Calculated properties

## Ti6ZrScN8 (Fm-3m, no. 225)
r2SCAN results
volume: 10.1 Å3/atom

## Al3MnMgLi3O8 (R-3m, no. 166)
r2SCAN+U results
elastic shear modulus: 104 GPa
tensile modulus: 256 GPa

## Ta6In3C4 (P-6m2)
r2SCAN results
magnetic moment per atom: 0.00 μB/atom

## Ir12Ta3As2 (C222, no. 21)
r2SCAN results
elastic shear modulus: 160 GPa
tensile modulus: 407 GPa

## MgCrO4 (P3121)
HSE06 results
calculated direct gap E_g^dir: 4.39 eV

## PdNa2C2 (P-3m1, no. 164)
r2SCAN+rVV10 results
volume: 17.6 Å3/atom

## Sc4C3 (R-3m, no. 166)
r2SCAN+rVV10 results
elastic shear modulus: 62 GPa
tensile modulus: 157 GPa

## CaBAsO5(11-20) (P31, no. 144)
r2SCAN results
surface formation energy: 0.69 J m⁻²

## HfTi2ZnGa6Al2 (P4/mmm)
r2SCAN results
ρ: 7.19 g/cm³
ΔE vs. competing phases: 50 meV atom⁻¹
crystal binding energy relative to isolated atoms: 3.83 eV per atom
density of states at the Fermi level: 0.41 per eV per atom

## Li3SiTe3 (C2/m, no. 12)
r2SCAN+rVV10 results
E_f: -0.75 eV per atom

## Sn2O3 (tin sesquioxide) (R-3, no. 148)
r2SCAN+rVV10 results
ρ: 5.64 g/cm³
ΔE vs. competing phases: 85 meV atom⁻¹
crystal binding energy relative to isolated atoms: 4.77 eV per atom

## SnCaF6 (P21/c, no. 14)
r2SCAN results
remark: or more
maximum eigenvalue of the hole effective-mass tensor: 50 m_0

## La3Sc2Ga3O12 garnet
PBEsol results
ρ: 5.75 g/cm³
ΔE vs. competing phases: -31 meV atom⁻¹

## Co2TaSbO6 (R3)
r2SCAN+U+rVV10 results
calculated direct gap E_g^dir: 2.40 eV

## Sn2Sr5P6 (Pbam, no. 55)
r2SCAN results
E_f: -1.04 eV per atom

## Al2CS (P-4m2, no. 115)
HSE06 results
calculated direct gap E_g^dir: 2.26 eV

## Cd27Te19Se8 (F-43m, no. 216)
r2SCAN+rVV10 results
elastic shear modulus: 13 GPa
tensile modulus: 34 GPa

## Na2SrMgP2O8 (C2/c, no. 15)
r2SCAN results
ρ: 3.57 g/cm³
ΔE vs. competing phases: -25 meV atom⁻¹
crystal binding energy relative to isolated atoms: 5.32 eV per atom

## PtGe2O6 (Pbcn, no. 60)
r2SCAN results
E_f: -1.38 eV per atom

## AlCsAs4 (Pnma, no. 62)
HSE06 results
calculated direct gap E_g^dir: 0.82 eV
calculated electronic band gap E_g with SOC included: 0.80 eV
ρ: 4.49 g/cm³
ΔE vs. competing phases: 56 meV atom⁻¹

## HgSiI2(201) (Pmma, no. 51)
r2SCAN+rVV10 results
surface formation energy: 0.08 J m⁻²

## ScRh2Ga (Fm-3m), (100) surface
r2SCAN results
surface formation energy: 2.13 J m⁻²

## ReGeSb(001) (P4/nmm, no. 129)
PBEsol results
work function Φ: 4.37 eV

## AlLi5Cs6As2Te2Se2 (Pccm, no. 49)
r2SCAN+rVV10 results
volume: 30.4 Å3/atom